Calculated properties

otherwise H-covered Si(001)-2×1, band of the rock of SiH3 bonded to Si (2 modes per cell) at the reacting site after the step Si2H6(g) → SiH3* + SiH3* (at neighbouring atoms of two dimers in one row (bare Si and bare Ge)), 2.4 nm² cell
functional: rev-vdW-DF2
remark: the product may have lower forms
harmonic wavenumber (intensity-weighted mean): 501 cm-1